Relaxed structures from a DFT study of an As vacancy near the interface of Al2O3 on As-terminated GaAs(001)

They can include metastable forms and reference structures, such as a clean host or a free molecule. Learned potentials proposed many of the starting structures, and made any amorphous part.

A periodic cell (Al112As111Ga96H8O156, charge +3), relaxed in HSE06:
483
Lattice="11.3358 11.3358 0 -11.3358 11.3358 0 -0.0883 -0.3394 31.3893" pbc="T T T"
As -1.708 3.465 0.027
As -1.701 14.805 0.025
As 1.11 6.505 0.254
As -3.788 7.333 0.296
As -7.722 14.85 0.27
As 3.618 14.855 0.262
As 1.117 17.848 0.25
As -3.79 18.67 0.303
As -10.465 11.752 0.375
As 0.872 11.753 0.372
H 0.041 5.456 0.523
As -1.002 10.035 0.545
H 0.049 16.796 0.513
As -1.002 21.372 0.554
As -6.467 10.161 0.734
As 4.869 10.165 0.731
As -4.763 11.931 0.903
As 6.574 11.935 0.902
Ga -2.749 5.296 1.367
Ga -2.747 16.632 1.368
Ga -0.16 2.541 1.609
Ga -0.158 13.874 1.608
Ga 2.714 5.286 1.679
Ga -5.948 14.022 1.728
Ga 5.388 14.025 1.727
Ga 2.719 16.623 1.677
Ga 0.048 8.079 1.779
Ga 0.051 19.414 1.781
Ga -5.427 8.187 1.865
Ga 5.904 8.191 1.866
Ga -8.569 11.033 1.861
Ga 2.766 11.034 1.859
Ga -2.75 10.952 2.06
Ga 8.583 10.957 2.064
As 4.243 6.755 3.03
As -4.255 15.323 2.974
As 7.08 15.324 2.975
As 4.248 18.087 3.031
As 1.331 3.868 3.141
As -1.484 6.692 3.092
As 1.335 15.203 3.14
As -1.483 18.028 3.095
As 1.454 9.495 3.221
As 1.454 20.831 3.226
As -7.201 12.515 3.262
As -1.387 12.51 3.277
As 4.134 12.517 3.26
As 9.945 12.516 3.278
As -4.178 9.55 3.437
As 7.153 9.554 3.437
Ga -0.057 5.313 4.536
Ga -2.921 13.922 4.544
Ga -0.053 16.647 4.534
Ga -5.677 16.676 4.468
Ga 5.664 16.675 4.475
Ga 2.879 8.089 4.596
Ga 0.018 10.98 4.601
Ga -5.72 11.055 4.629
Ga 5.612 11.057 4.632
Ga 8.414 13.928 4.55
Ga 2.887 19.425 4.592
Ga 0.016 22.324 4.598
Ga -2.764 8.053 4.69
Ga -8.613 13.892 4.661
Ga 2.725 13.89 4.664
Ga -2.769 19.393 4.687
As -1.477 3.946 6.007
As -4.286 6.693 6.022
As 1.403 6.703 5.978
As -7.104 9.578 6.015
As -1.375 9.553 6.034
As 4.224 9.583 6.017
As -4.274 12.471 6.004
As 7.056 12.473 6.006
As -7.099 15.304 5.975
As -1.471 15.273 6.003
As 4.243 15.296 5.979
As -4.297 18.036 6.017
As 1.412 18.034 5.975
As -1.386 20.904 6.03
As -9.953 12.406 6.058
As 1.388 12.399 6.059
Ga -0.055 2.509 7.409
Ga 2.814 5.336 7.423
Ga 0.035 8.134 7.43
Ga -5.661 8.178 7.406
Ga 5.655 8.174 7.41
Ga -8.507 11 7.443
Ga -2.841 11 7.379
Ga 8.49 11.014 7.389
Ga -0.058 13.829 7.41
Ga -5.706 13.875 7.4
Ga 5.637 13.876 7.418
Ga -2.88 16.647 7.433
Ga 2.828 16.671 7.424
Ga 0.047 19.492 7.395
Ga -2.867 5.321 7.462
Ga 2.818 10.99 7.46
As 1.385 3.912 8.833
As -1.42 6.746 8.844
As 4.216 6.786 8.839
As -4.24 9.591 8.825
As 7.07 9.601 8.829
As -7.085 12.442 8.838
As -1.439 12.398 8.841
As 4.248 12.437 8.848
As 9.874 12.437 8.842
As 1.398 15.23 8.829
As -1.422 18.095 8.795
As 4.259 18.096 8.831
As 1.414 9.556 8.871
As 7.055 15.245 8.878
As -4.287 15.25 8.866
As 1.416 20.899 8.855
Ga -2.83 8.168 10.249
Ga -5.633 11.041 10.228
Ga -8.522 13.848 10.243
Ga -2.88 13.79 10.234
Ga -5.72 16.694 10.225
Ga -0.033 16.672 10.189
Ga -2.825 19.503 10.191
Ga 2.881 19.523 10.242
Ga -0.012 22.355 10.207
Ga -0.033 5.311 10.266
Ga 2.818 8.164 10.309
Ga -0.034 10.957 10.255
Ga 5.676 11.035 10.263
Ga 2.818 13.835 10.269
Ga 8.475 13.84 10.292
Ga 5.671 16.704 10.268
As -7.044 9.626 11.642
As -9.933 12.4 11.642
As 1.397 12.378 11.644
As -1.442 15.254 11.639
As 1.457 18.004 11.635
As -1.476 3.937 11.718
As 1.383 6.721 11.694
As -4.221 6.75 11.697
As -1.457 9.571 11.71
As 4.255 9.626 11.683
As -4.233 12.414 11.732
As 7.094 12.413 11.732
As -7.106 15.299 11.668
As 4.246 15.292 11.671
As -4.27 18.142 11.664
As -1.505 20.96 11.664
Ga 0.296 19.785 12.694
Ga -3.181 16.375 12.883
Ga -0.063 2.442 13.028
Ga -5.597 8.246 13.039
Ga -8.409 11.083 13.043
Ga -0.084 13.752 13.004
Ga 2.787 5.316 13.124
Ga -0.075 8.096 13.096
Ga 5.661 8.222 13.095
Ga 2.82 11.012 13.117
Ga -5.654 13.914 13.054
Ga 5.708 13.928 13.081
Ga -2.862 5.355 13.219
Ga -2.836 10.974 13.189
Ga 8.499 11.031 13.218
Ga 2.891 16.688 13.162
As 1.363 3.791 14.432
As 1.376 9.512 14.447
As 4.245 12.551 14.431
As 1.418 15.095 14.365
As 1.475 20.945 14.401
As -6.975 6.836 14.484
As 4.261 6.827 14.476
As -1.365 12.406 14.536
As -7.061 12.568 14.473
As -4.281 9.558 14.613
As 7.007 9.622 14.625
As 9.928 12.433 14.587
As -1.428 6.756 14.663
As -4.299 15.252 14.701
As 7.056 15.256 14.651
Ga -8.436 8.233 15.84
Ga -0.114 5.064 15.897
Ga 2.82 8.203 15.905
Ga 0.124 10.96 15.936
Ga -5.663 11.158 15.876
Ga 5.603 11.22 15.913
Ga 0.08 22.319 15.882
Ga 5.433 5.351 16.003
Ga -2.812 13.705 16.036
Ga -8.552 13.847 15.978
Ga 2.844 13.825 15.987
Ga 5.557 16.677 16.03
Ga -2.778 8.254 16.141
Ga 8.524 13.835 16.085
Ga 0.236 16.014 16.21
Ga 8.231 8.599 16.468
As 1.933 6.089 16.983
As 2.056 17.433 17.036
As -0.863 20.387 17.028
As -7.633 10.23 17.14
As -1.791 10.213 17.165
As 3.691 10.222 17.162
As 3.679 4.373 17.433
As -9.479 11.938 17.367
As 1.885 11.952 17.395
As 3.767 15.687 17.429
As -1.185 3.6 17.497
As -4.246 6.696 17.522
As -4.324 12.405 17.519
As 7.047 12.396 17.514
As -1.339 14.93 17.544
H -5.41 13.506 17.642
As -4.358 18.072 17.558
H 6.013 13.498 17.736
H 1.495 6.378 18.396
H 1.595 17.714 18.44
Al -2.613 5.202 18.605
Al -2.678 16.618 18.639
Al -1.189 21.122 19.31
Al -1.322 9.855 19.441
Al -7.066 10.256 19.51
Al 4.228 10.268 19.528
O -1.591 6.104 19.715
Al -4.94 7.38 19.744
O -1.635 17.49 19.726
Al 6.353 7.43 19.804
O 8.544 10.245 19.77
O -0.462 8.342 19.956
O -6.266 8.713 20.005
O 5.017 8.722 20.032
O -3.138 4.312 20.143
O -2.957 10.135 20.132
O -5.994 11.627 20.095
O 5.333 11.611 20.079
O -0.408 19.648 20.074
O -8.713 10.31 20.19
O 2.553 10.306 20.18
O -3.169 15.691 20.155
O 2.202 7.473 20.258
Al 7.359 11.399 20.264
O -8.598 13.318 20.257
O 2.725 13.317 20.279
O 2.239 18.826 20.263
O 0.137 21.981 20.266
Al 1.163 9.072 20.412
O 0.053 10.659 20.424
Al -4.072 11.458 20.38
Al -9.837 11.902 20.412
O -5.862 14.589 20.436
O 5.475 14.571 20.419
Al 1.221 20.426 20.422
O -6.214 6.247 20.466
O 5.113 6.268 20.508
Al 1.474 11.906 20.454
O 0.268 1.95 20.596
O 0.355 4.615 20.631
O -3.091 12.942 20.57
O 8.254 12.918 20.569
Al -6.887 13.127 20.593
Al 4.449 13.109 20.582
O 0.254 13.305 20.616
O 0.342 15.985 20.634
Al 3.901 7.549 20.747
Al -7.389 7.551 20.73
O 2.84 4.674 20.831
Al 1.538 5.891 20.83
O -3.593 7.739 20.807
O 7.716 7.832 20.842
Al -4.094 14.412 20.834
Al 7.247 14.383 20.809
O 2.83 16.02 20.819
Al 1.541 17.255 20.834
Al -1.448 4.748 20.944
Al -1.747 7.415 20.936
Al 1.531 3.251 20.96
Al 1.527 14.607 20.965
Al -1.463 16.118 20.953
Al -1.746 18.792 20.963
Al 4.586 16.017 21.14
Al 4.585 4.692 21.172
Al -1.341 1.641 21.274
Al -1.355 13.003 21.303
Al -3.471 9.217 21.895
O -1.64 3.247 22.061
Al 7.83 9.104 22.122
O 7.293 10.813 22.062
O -1.666 14.615 22.067
O -1.607 6.044 22.19
O -1.735 8.901 22.156
O 1.041 9.044 22.183
O -4.123 10.908 22.159
O -1.628 17.406 22.201
O -1.755 20.238 22.188
O 1.075 20.425 22.194
O -9.558 11.954 22.278
O 1.774 11.954 22.301
O 4.402 13.019 22.347
Al -0.415 10.125 22.408
O -6.935 13.025 22.356
Al -0.416 21.427 22.437
O 1.3 6.349 22.538
O -7.573 7.72 22.459
O 3.723 7.71 22.479
O -1.196 11.744 22.505
O 10.18 11.707 22.463
O 1.313 17.717 22.541
O -4.333 14.236 22.604
O 7.013 14.225 22.582
O 1.466 3.426 22.9
O -7.18 10.241 22.938
O 4.164 10.241 22.928
O 1.466 14.781 22.899
O 4.843 15.834 22.854
O -6.491 15.853 22.88
Al 2.027 7.895 23.049
Al -7.934 11.715 23.027
Al 3.41 11.718 23.036
Al 2.072 19.259 23.039
O -4.661 8.512 23.182
O 6.61 8.475 23.28
Al -6.399 8.81 23.294
Al 4.866 8.788 23.346
Al -2.765 3.047 23.409
Al 5.446 13.951 23.428
Al -2.777 14.393 23.432
Al -5.891 13.929 23.465
Al 1.333 1.778 23.578
Al 1.345 13.133 23.59
Al 1.293 5.036 23.73
Al 7.523 11.543 23.708
Al 1.299 16.395 23.729
Al -3.816 11.555 23.79
Al -1.81 5.919 23.918
Al -1.817 17.265 23.934
O -0.126 10.341 24.201
O 8.649 12.85 24.189
O -2.694 12.882 24.246
O -0.153 21.645 24.224
O 6.026 12.238 24.329
O -2.856 4.487 24.365
O -5.321 12.27 24.377
O -2.868 15.841 24.376
O -2.589 7.383 24.467
O 8.633 10.377 24.535
O -8.607 12.447 24.498
O 2.745 12.464 24.502
O -2.594 18.731 24.473
O -0.041 1.774 24.625
Al 4.578 5.033 24.615
O 2.745 5.588 24.602
O -2.67 10.408 24.578
Al -1.284 11.745 24.561
Al 10.043 11.727 24.567
O -0.031 13.136 24.629
Al 4.601 16.373 24.596
O 2.762 16.927 24.593
O -0.251 5.347 24.666
O 2.031 8.478 24.694
O -0.251 16.694 24.666
O 2.051 19.818 24.692
Al -4.602 7.652 24.834
Al 6.664 7.648 24.929
O 4.978 14.639 24.948
O -5.057 5.92 25.018
O -6.411 8.236 24.955
O 4.867 8.22 25.008
O -6.395 14.638 24.965
O -5.076 17.252 25.064
Al -2.228 8.876 25.357
Al 0.762 9.523 25.421
Al -2.239 20.208 25.372
Al 0.769 20.842 25.435
Al -3.848 4.875 25.835
Al -7.857 8.995 25.823
Al 3.429 9.019 25.864
O -7.098 10.59 25.94
O 4.247 10.596 25.928
Al -3.852 16.206 25.854
Al -5.738 11.694 26.006
Al 5.618 11.692 25.976
Al -8.487 11.87 26.189
Al 2.867 11.879 26.188
O -3.77 8.506 26.273
O 7.556 8.506 26.303
O -0.617 8.748 26.304
O -0.625 20.076 26.316
Al -0.024 1.965 26.412
Al 2.722 6.023 26.394
O -9.427 10.336 26.416
O 1.932 10.325 26.405
Al -0.012 13.308 26.416
Al 2.739 17.352 26.387
O 4.131 5.02 26.494
Al -0.524 5.105 26.505
O -1.023 11.836 26.509
O 10.287 11.831 26.506
Al -0.519 16.446 26.51
O 4.15 16.351 26.476
O -2.36 5.599 26.601
O -2.36 16.936 26.608
Al -6.615 14.706 26.74
Al 4.741 14.705 26.724
O 1.704 1.858 26.818
O -6.889 12.837 26.842
O 4.469 12.841 26.825
O 1.717 13.194 26.819
O -4.357 11.382 26.925
O 6.987 11.383 26.916
O -0.731 3.448 26.971
O 1.129 5.599 26.967
O 3.138 7.671 26.992
O -0.722 14.788 26.979
O -4.794 15.151 26.973
O 6.554 15.156 26.964
O 1.142 16.932 26.957
O 3.168 19.003 26.971
Al -3.629 8.385 27.998
Al 7.709 8.378 28.028
Al -0.229 8.666 28.125
Al -0.231 20 28.134
Al -1.005 11.632 28.28
Al 10.321 11.628 28.279
Al -2.515 5.634 28.379
O -7.577 14.473 28.425
O 3.766 14.471 28.415
Al -2.511 16.965 28.387
O -3.92 6.721 28.49
O -3.92 18.047 28.502
Al 1.726 2.346 28.562
O -0.794 5.497 28.637
O -1.937 8.586 28.627
Al -4.4 11.453 28.639
Al 6.937 11.454 28.63
Al 1.743 13.685 28.562
O -0.786 16.836 28.631
O -1.938 19.92 28.646
O -0.134 1.75 28.704
O 1.029 7.603 28.701
O 0.196 10.324 28.667
Al -6.893 12.716 28.745
Al 4.453 12.715 28.733
O -0.119 13.088 28.71
Al -4.533 14.89 28.743
Al 6.808 14.892 28.735
O 1.039 18.939 28.684
O 0.186 21.659 28.674
Al 2.947 7.691 28.782
Al 2.958 19.031 28.764
O -2.862 4.008 28.881
Al 1.04 5.721 28.898
O -2.865 15.341 28.884
Al 1.052 17.059 28.888
Al -0.794 3.52 29.046
O -6.2 11.08 28.989
O 5.141 11.078 28.979
O -5.107 13.247 28.991
O 6.235 13.248 28.982
Al -0.778 14.853 29.046
O 1.058 3.877 29.136
O 2.902 5.881 29.079
O -2.536 11.332 29.108
O 8.793 11.331 29.11
O -8.676 12.215 29.066
O 2.672 12.212 29.059
O 1.071 15.217 29.134
O 2.913 17.219 29.06
O -4.233 9.524 29.22
O 7.098 9.523 29.236
O -6.502 7.778 29.297
O 4.834 7.773 29.302
O -8.398 9.415 29.381
O 2.941 9.416 29.384
O -5.68 16.178 29.413
O 5.662 16.182 29.401
Al -9.586 10.736 29.549
Al 1.755 10.738 29.55
Al 3.897 4.475 29.631
Al 3.905 15.812 29.62
Al -5.235 6.559 29.739
Al 6.096 6.553 29.75
Al -6.583 9.534 29.735
Al 4.76 9.533 29.733
Al -2.547 9.715 29.959
Al 8.786 9.721 29.974
H -4.476 11.766 30.838
H 6.858 11.772 30.837

A periodic cell (Al112As111Ga96H8O156, charge +2, net moment 1 μB), relaxed in HSE06:
483
Lattice="11.3358 11.3358 0 -11.3358 11.3358 0 -0.0883 -0.3394 31.3893" pbc="T T T"
As -1.704 3.468 0.032
As -1.697 14.809 0.031
As 1.113 6.509 0.257
As -3.789 7.331 0.302
As -7.716 14.855 0.271
As 3.622 14.86 0.265
As 1.122 17.853 0.254
As -3.789 18.668 0.306
As -10.462 11.752 0.377
As 0.873 11.75 0.377
H 0.045 5.457 0.522
As -1.003 10.033 0.549
H 0.052 16.801 0.512
As -1 21.372 0.554
As -6.467 10.16 0.737
As 4.871 10.165 0.735
As -4.762 11.931 0.909
As 6.575 11.935 0.905
Ga -2.746 5.295 1.377
Ga -2.746 16.632 1.377
Ga -0.158 2.542 1.616
Ga -0.157 13.875 1.618
Ga 2.717 5.287 1.685
Ga -5.947 14.024 1.736
Ga 5.389 14.025 1.734
Ga 2.72 16.624 1.684
Ga 0.05 8.076 1.788
Ga 0.053 19.414 1.788
Ga -5.426 8.187 1.873
Ga 5.906 8.19 1.871
Ga -8.568 11.034 1.869
Ga 2.768 11.032 1.868
Ga -2.749 10.952 2.067
Ga 8.585 10.956 2.067
As 4.246 6.754 3.038
As -4.253 15.323 2.983
As 7.082 15.322 2.984
As 4.249 18.087 3.041
As 1.335 3.869 3.148
As -1.48 6.69 3.104
As 1.338 15.204 3.147
As -1.48 18.028 3.104
As 1.456 9.493 3.231
As 1.455 20.832 3.234
As -7.199 12.516 3.27
As -1.386 12.509 3.285
As 4.137 12.515 3.268
As 9.947 12.515 3.284
As -4.176 9.55 3.445
As 7.156 9.553 3.442
Ga -0.051 16.647 4.547
Ga -5.674 16.677 4.481
Ga 5.666 16.675 4.487
Ga -0.051 5.312 4.551
Ga 2.883 8.088 4.608
Ga 0.02 10.979 4.613
Ga -5.717 11.056 4.642
Ga 5.616 11.055 4.644
Ga -2.919 13.922 4.557
Ga 8.418 13.925 4.563
Ga 2.887 19.426 4.604
Ga 0.017 22.324 4.611
Ga -2.762 8.054 4.702
Ga -8.61 13.894 4.674
Ga 2.728 13.889 4.674
Ga -2.768 19.393 4.699
As -1.472 3.944 6.019
As -4.284 6.693 6.033
As 1.411 6.701 5.994
As -7.103 9.579 6.026
As -1.373 9.553 6.047
As 4.229 9.579 6.029
As -4.272 12.472 6.017
As 7.061 12.47 6.019
As -7.096 15.305 5.989
As -1.469 15.273 6.015
As 4.245 15.295 5.99
As -4.294 18.035 6.03
As 1.413 18.034 5.988
As -1.384 20.902 6.042
As -9.951 12.407 6.07
As 1.39 12.399 6.069
Ga -0.053 2.506 7.431
Ga 2.825 5.339 7.449
Ga 0.039 8.133 7.444
Ga -5.661 8.178 7.422
Ga 5.659 8.172 7.43
Ga -2.837 11.002 7.398
Ga 8.493 11.01 7.41
Ga -0.054 13.828 7.427
Ga -5.702 13.879 7.418
Ga 5.64 13.874 7.43
Ga 2.83 16.669 7.44
Ga 0.045 19.488 7.415
Ga -2.864 5.32 7.475
Ga -8.507 11.001 7.46
Ga 2.822 10.988 7.472
Ga -2.874 16.649 7.452
As -4.24 9.592 8.838
As 7.076 9.595 8.849
As 1.4 15.23 8.842
As -1.42 18.094 8.818
As 4.258 18.098 8.845
As 1.388 3.913 8.851
As -1.42 6.748 8.857
As 4.235 6.781 8.87
As 1.419 9.552 8.883
As -7.084 12.444 8.851
As -1.438 12.401 8.858
As 4.251 12.434 8.857
As 9.879 12.43 8.865
As 7.058 15.245 8.887
As -4.281 15.252 8.883
As 1.416 20.899 8.869
Ga -5.632 11.044 10.247
Ga -0.03 16.666 10.216
Ga -2.826 19.497 10.229
Ga -0.009 22.343 10.238
Ga -0.035 5.313 10.285
Ga -2.831 8.168 10.268
Ga 2.826 8.166 10.327
Ga -0.029 10.956 10.27
Ga 5.677 11.032 10.278
Ga -2.873 13.8 10.262
Ga 2.823 13.832 10.282
Ga 8.472 13.837 10.309
Ga -8.516 13.851 10.264
Ga -5.687 16.697 10.272
Ga 5.671 16.702 10.281
Ga 2.874 19.521 10.265
As 1.459 18.002 11.649
As -1.482 3.939 11.734
As 1.385 6.721 11.709
As -4.225 6.752 11.71
As -7.045 9.628 11.653
As -1.459 9.575 11.724
As 4.263 9.625 11.704
As -9.928 12.4 11.659
As -4.231 12.415 11.747
As 1.406 12.37 11.654
As -1.433 15.248 11.659
As -7.097 15.299 11.688
As 4.249 15.289 11.676
As -4.226 18.12 11.722
As -1.494 20.946 11.693
As 7.089 12.413 11.75
Ga 0.255 19.72 12.776
Ga -0.064 2.443 13.04
Ga -0.049 13.764 13.018
Ga -3.041 16.439 13.029
Ga 2.793 5.319 13.141
Ga -0.076 8.099 13.108
Ga -5.613 8.239 13.057
Ga 5.682 8.219 13.106
Ga 2.831 11.02 13.139
Ga -8.413 11.075 13.066
Ga -5.638 13.923 13.078
Ga 5.693 13.924 13.1
Ga -2.878 5.351 13.239
Ga -2.83 10.985 13.214
Ga 8.498 11.025 13.228
Ga 2.864 16.651 13.174
As 1.367 3.789 14.444
As 1.371 15.135 14.405
As 1.473 20.939 14.417
As -7.012 6.845 14.48
As 4.268 6.831 14.489
As 1.374 9.518 14.457
As -1.371 12.433 14.548
As -7.052 12.566 14.488
As 4.212 12.585 14.469
As -4.286 9.559 14.62
As 7.004 9.63 14.643
As 9.921 12.439 14.596
As -1.431 6.752 14.67
As -4.292 15.24 14.726
As 7.026 15.263 14.676
Ga -0.16 16.439 15.789
Ga -0.113 5.063 15.904
Ga 2.819 8.207 15.911
Ga 0.11 10.977 15.931
Ga -5.662 11.153 15.903
Ga 5.589 11.233 15.919
Ga 2.847 19.535 15.884
Ga 0.083 22.328 15.885
Ga 5.449 5.351 16.011
Ga -8.544 13.846 15.992
Ga 2.773 13.883 16.017
Ga 5.486 16.687 16.039
Ga -2.792 8.245 16.143
Ga -2.782 13.747 16.105
Ga 8.513 13.841 16.092
Ga 8.253 8.573 16.455
As 1.875 17.466 16.932
As 1.934 6.089 16.989
As -0.853 20.412 17.048
As -7.639 10.22 17.139
As -1.791 10.199 17.163
As 3.678 10.232 17.166
As 3.684 4.378 17.439
As -9.477 11.938 17.379
As 1.864 11.96 17.408
As -1.229 15.037 17.446
As 3.642 15.777 17.43
As -1.192 3.603 17.504
As -4.267 6.687 17.518
As 7.044 12.394 17.527
As -4.302 12.385 17.55
As -4.345 18.067 17.555
H -5.39 13.481 17.707
H 6.015 13.499 17.761
H 1.41 17.782 18.332
H 1.489 6.373 18.402
Al -2.625 5.207 18.601
Al -2.652 16.591 18.607
Al -1.2 21.125 19.323
Al -1.316 9.847 19.433
Al -7.076 10.253 19.501
Al 4.228 10.265 19.523
O -1.597 6.107 19.711
Al -4.94 7.38 19.74
O -1.649 17.489 19.724
Al 6.36 7.427 19.791
O 8.534 10.236 19.8
O -0.454 8.336 19.959
O -6.27 8.713 20.005
O 5.022 8.722 20.03
O -3.144 4.318 20.145
O -2.948 10.128 20.131
O -6.008 11.622 20.094
O 5.328 11.611 20.081
O -3.151 15.668 20.136
O -0.408 19.644 20.07
O -8.726 10.305 20.186
O 2.557 10.303 20.183
O 2.24 18.817 20.246
O 2.209 7.475 20.26
Al 7.35 11.408 20.254
Al -4.068 11.459 20.335
O -8.601 13.318 20.261
O 2.725 13.319 20.275
O 0.117 21.976 20.323
Al 1.169 9.071 20.412
O 0.053 10.654 20.426
Al -9.839 11.899 20.411
Al 1.472 11.906 20.432
O -5.86 14.585 20.434
O 5.471 14.571 20.415
Al 1.22 20.412 20.419
O -6.211 6.245 20.466
O 5.118 6.265 20.503
O 0.266 1.949 20.596
O 0.355 4.617 20.628
O -3.083 12.936 20.571
O 8.254 12.923 20.567
Al -6.888 13.124 20.587
Al 4.446 13.109 20.578
O 0.252 13.303 20.608
O 0.339 15.983 20.628
Al -7.391 7.544 20.718
Al 3.909 7.548 20.742
O 2.841 4.674 20.828
Al 1.54 5.892 20.823
O -3.594 7.738 20.806
O 7.714 7.829 20.841
Al -4.089 14.405 20.822
Al 7.243 14.387 20.805
O 2.828 16.017 20.821
Al 1.538 17.252 20.816
Al -1.45 4.75 20.936
Al -1.748 7.417 20.934
Al -1.466 16.117 20.942
Al 1.531 3.252 20.954
Al 1.523 14.607 20.952
Al -1.75 18.788 20.957
Al 4.582 16.018 21.136
Al 4.588 4.69 21.164
Al -1.344 1.647 21.274
Al -1.354 13.003 21.3
Al -3.469 9.226 21.88
O -1.641 3.253 22.059
Al 7.833 9.121 22.097
O 7.284 10.827 22.062
O -4.126 10.913 22.139
O -1.66 14.614 22.067
O -1.604 6.046 22.186
O -1.735 8.901 22.156
O 1.045 9.043 22.184
O -1.629 17.403 22.197
O -1.753 20.245 22.18
O 1.08 20.413 22.191
O -9.557 11.953 22.278
O 1.771 11.953 22.291
O 4.4 13.019 22.344
O -7.571 7.717 22.45
Al -0.413 10.126 22.399
O -6.935 13.026 22.353
Al -0.406 21.44 22.402
O 1.305 6.35 22.533
O 3.731 7.709 22.476
O -1.191 11.745 22.506
O 10.171 11.72 22.473
O 1.315 17.711 22.529
O -4.332 14.239 22.596
O 7.01 14.227 22.58
O 1.468 3.428 22.896
O 4.157 10.24 22.94
O 1.463 14.778 22.893
O 4.842 15.832 22.851
O -6.492 15.853 22.875
Al 2.035 7.895 23.043
O -7.188 10.238 22.952
Al -7.932 11.716 23.025
Al 3.404 11.718 23.027
Al 2.075 19.25 23.033
O -4.658 8.517 23.178
O 6.62 8.486 23.272
Al -6.398 8.807 23.283
Al 4.876 8.79 23.34
Al -2.768 3.05 23.406
Al 5.444 13.952 23.425
Al -2.776 14.395 23.425
Al -5.889 13.933 23.457
Al 1.337 1.781 23.573
Al 1.341 13.131 23.578
Al 1.296 5.037 23.723
Al 7.523 11.549 23.707
Al 1.299 16.392 23.716
Al -3.818 11.556 23.77
Al -1.809 5.921 23.913
Al -1.815 17.264 23.927
O -0.129 10.337 24.198
O -2.697 12.882 24.238
O 8.646 12.858 24.194
O -0.146 21.649 24.204
O 6.025 12.241 24.33
O -2.855 4.491 24.362
O -5.32 12.269 24.371
O -2.865 15.84 24.374
O -2.587 7.383 24.466
O 8.637 10.385 24.532
Al -1.287 11.745 24.549
Al 10.047 11.729 24.543
O -8.603 12.451 24.496
O 2.74 12.463 24.496
O -2.592 18.729 24.471
O -0.038 1.779 24.617
Al 4.582 5.034 24.609
O 2.747 5.587 24.599
O -2.674 10.411 24.571
O -0.032 13.134 24.624
Al 4.6 16.373 24.59
O 2.76 16.927 24.586
O -0.249 5.348 24.661
O 2.034 8.473 24.691
O -0.248 16.693 24.661
O 2.053 19.811 24.687
Al -4.6 7.655 24.827
Al 6.676 7.651 24.917
O -6.41 8.235 24.948
O 4.978 14.641 24.946
O -5.057 5.922 25.015
O 4.875 8.222 25.002
O -6.386 14.641 24.961
O -5.072 17.255 25.058
Al -2.227 8.88 25.348
Al 0.763 9.52 25.413
Al -2.233 20.213 25.36
Al 0.771 20.845 25.415
Al -3.847 4.877 25.831
Al -7.855 8.996 25.815
Al -3.849 16.208 25.849
Al 3.435 9.017 25.855
O -7.094 10.59 25.944
O 4.247 10.597 25.932
Al -5.733 11.694 26.001
Al 5.618 11.693 25.975
Al -8.484 11.869 26.184
Al 2.865 11.878 26.181
O -3.767 8.508 26.27
O 7.562 8.51 26.296
O -0.617 8.749 26.3
O -0.62 20.081 26.305
Al -0.022 1.966 26.4
Al 2.724 6.024 26.389
O -9.426 10.335 26.403
O 1.93 10.325 26.398
Al -0.013 13.309 26.406
Al 2.737 17.356 26.377
O 4.134 5.021 26.49
Al -0.522 5.104 26.499
O -1.025 11.839 26.509
O 10.294 11.833 26.5
Al -0.516 16.445 26.502
O 4.148 16.353 26.472
O -2.357 5.597 26.601
O -2.356 16.935 26.608
Al -6.61 14.708 26.736
Al 4.741 14.708 26.721
O 1.705 1.856 26.817
O -6.884 12.839 26.839
O 4.467 12.842 26.823
O 1.715 13.19 26.819
O -4.356 11.384 26.927
O 6.985 11.385 26.917
O -0.724 3.447 26.969
O 1.13 5.601 26.964
O 3.141 7.672 26.988
O -0.717 14.788 26.978
O -4.79 15.154 26.971
O 6.554 15.16 26.963
O 1.143 16.934 26.955
O 3.172 19.004 26.967
Al -3.624 8.388 27.995
Al 7.717 8.382 28.021
Al -0.226 8.671 28.12
Al -0.223 20.006 28.121
Al -1.004 11.636 28.278
Al 10.327 11.633 28.273
Al -2.513 5.633 28.378
O -7.573 14.475 28.423
O 3.771 14.474 28.414
Al -2.507 16.967 28.386
O -3.914 6.723 28.491
O -3.914 18.053 28.501
Al 1.726 2.345 28.56
O -0.792 5.496 28.64
O -1.933 8.591 28.626
Al -4.398 11.455 28.64
Al 6.94 11.453 28.631
Al 1.738 13.683 28.562
O -0.783 16.836 28.635
O -1.929 19.925 28.639
O -0.131 1.752 28.711
O 1.03 7.605 28.696
O 0.198 10.327 28.666
Al -6.891 12.718 28.742
Al 4.454 12.717 28.73
O -0.119 13.09 28.718
Al -4.531 14.893 28.742
Al 6.808 14.893 28.733
O 1.042 18.942 28.679
O 0.192 21.663 28.669
Al 2.949 7.693 28.778
Al 2.962 19.033 28.759
O -2.861 4.007 28.881
Al 1.042 5.723 28.894
O -2.863 15.344 28.885
Al 1.055 17.061 28.885
Al -0.788 3.52 29.049
O -6.197 11.083 28.994
O 5.141 11.079 28.982
O 6.237 13.249 28.981
O -5.104 13.25 28.991
O 1.063 3.879 29.134
O 2.905 5.884 29.076
O -2.534 11.335 29.109
O 8.8 11.335 29.106
O -8.673 12.216 29.065
O 2.673 12.215 29.062
Al -0.775 14.856 29.05
O 1.075 15.219 29.133
O 2.915 17.222 29.061
O -4.23 9.525 29.22
O 7.109 9.527 29.23
O -6.498 7.78 29.296
O 4.836 7.778 29.302
O -8.395 9.417 29.379
O 2.939 9.417 29.385
O -5.677 16.183 29.409
O 5.664 16.185 29.401
Al 3.9 4.477 29.629
Al -9.583 10.738 29.551
Al 1.754 10.741 29.554
Al 3.907 15.814 29.62
Al -5.231 6.561 29.74
Al 6.101 6.558 29.749
Al -6.581 9.536 29.737
Al 4.755 9.536 29.737
Al -2.544 9.718 29.959
Al 8.796 9.725 29.968
H -4.475 11.766 30.844
H 6.859 11.769 30.839
